Simulation summary

According to HISS, a rhodium atom occupying a hafnium lattice site in ordered Hf0.5Zr0.5O2 [Pc, No. 7] (spin-polarized, total moment 1 μB at charge state -2 and 0 μB at charge state -3, not the lowest-energy structure but a metastable one at charge state -2) (remark: this method missed its lab check) has a charge-state transition level (2-/3-) referenced to the VBM of 4.45 eV and a charge-state transition level (2-/3-) under the CBM of 2.04 eV.

At the DD-PBE0 on r2SCAN geometries level, an extra Ag atom in phosphosilicate glass with one P to eight Si (cell average, taking the minimum-energy configuration from each cell) (remark: not checked against measurements; the glass is a bond-switching model; this method may prefer other sites) shows a charge-state transition level (2+/+) referenced to the VBM of 0.96 eV.

At the r2SCAN with HSE06 band edges level, interstitial Ni in rutile MgF2 [P42/mnm] (remark: a lower state may be missing; less sure for a partly filled d or f shell; an unsure finite-size correction; the host's gap may be too narrow) shows a charge-state transition level (2+/+) referenced to the VBM of 5.03 eV and a charge-state transition level (2+/+) under the CBM of 4.44 eV.

According to r2SCAN with HSE06 band edges, an interstitial palladium atom in hafnon (HfSiO4) (remark: a lower state may be missing; less sure for a partly filled d or f shell; the carriers may be the host's own; a charge may not be stable; the host's gap may be too narrow) has a charge-state transition level (2-/4-) referenced to the VBM of 6.74 eV and a charge-state transition level (2-/4-) under the CBM of 0.50 eV.

According to HSE06, an interstitial ruthenium atom in cubic ordered In0.25Al0.75P [P-43m, No. 215] (chemically ordered alloy) (remark: a lower state may be missing; less sure for a partly filled d or f shell; a charge may not be stable; the host's gap may be too narrow; this method missed its lab check) has a charge-state transition level (0/-) referenced to the VBM of 2.09 eV, a charge-state transition level (0/-) under the CBM of 0.31 eV, a charge-state transition level (-/2-) referenced to the VBM of 2.12 eV and a charge-state transition level (-/2-) under the CBM of 0.28 eV.

According to HSE06, Si on C's site next to interstitial O in 4H-SiC [P63mc] (on the quasi-cubic site of C, net spin 0 μB at charge +2 and 1 μB at charge +1, in a metastable form at charge +2) (remark: one charge is never the lowest (negative U)) has a charge-state transition level (2+/+) referenced to the VBM of 1.48 eV and a charge-state transition level (2+/+) under the CBM of 1.66 eV.

At the r2SCAN level, the complex formed by a zinc atom occupying an indium lattice site and an indium vacancy defect in bixbyite In2O3 (first In site 6-coordinate by O, mean 2.18 Å, second In site 6-coordinate by O, mean 2.19 Å, spin-only moments 2 μB (charge 0) and 1 μB (charge -1)) (remark: this method missed its lab check) shows a charge-state transition level (0/-) referenced to the VBM of 0.95 eV and a charge-state transition level (0/-) under the CBM of 0.72 eV.

According to HSE06, In on Cd's site in Mg3CdTe4 [P-43m] (an ordered alloy) (remark: spin-orbit coupling matters here, and is left out; a charge may not be stable; the host's gap may be too narrow; this method missed its lab check) has a charge-state transition level (+/0) referenced to the VBM of 2.20 eV, a charge-state transition level (+/0) under the CBM of 0.56 eV, a charge-state transition level (0/-) referenced to the VBM of 2.27 eV and a charge-state transition level (0/-) under the CBM of 0.48 eV.

According to HSE06, interstitial Fe in 2H-MoTe2 [P63/mmc] (remark: a lower state may be missing; less sure for a partly filled d or f shell; this method missed its lab check) has a charge-state transition level (+/0) referenced to the VBM of 0.44 eV and a charge-state transition level (+/0) under the CBM of 0.77 eV.

According to HSE06, an arsenic atom occupying a tellurium lattice site in tellurobismuthite (Bi2Te3) (site 6c, coordination 3 Bi + 2 Te, d_mean = 3.36 Å) (remark: spin-orbit coupling matters here, and is left out; a charge may not be stable; this method missed its lab check) has a charge-state transition level (+/-) referenced to the VBM of 0.01 eV and a charge-state transition level (+/-) under the CBM of 0.85 eV.

At the r2SCAN with HSE06 band edges level, an interstitial tantalum atom in cubic ordered Ga0.75Al0.25P [P-43m, No. 215] (chemically ordered alloy) (remark: a lower state may be missing; spin-orbit coupling matters here, and is left out; less sure for a partly filled d or f shell) shows a charge-state transition level (2+/+) referenced to the VBM of 0.99 eV, a charge-state transition level (2+/+) under the CBM of 1.29 eV, a charge-state transition level (+/0) referenced to the VBM of 1.46 eV, a charge-state transition level (+/0) under the CBM of 0.83 eV, a charge-state transition level (0/-) referenced to the VBM of 1.99 eV and a charge-state transition level (0/-) under the CBM of 0.30 eV.

According to DD-r2SCAN, a silicon atom occupying an yttrium lattice site in bixbyite Y2O3 (Y site with 6 O ligands, mean bond length 2.28 Å, net spin moment 0 μB when the charge is +1 and 1 μB when it is 0) (remark: one charge is never the lowest (negative U)) has a charge-state transition level (+/0) referenced to the VBM of 5.66 eV and a charge-state transition level (+/0) under the CBM of 1.16 eV.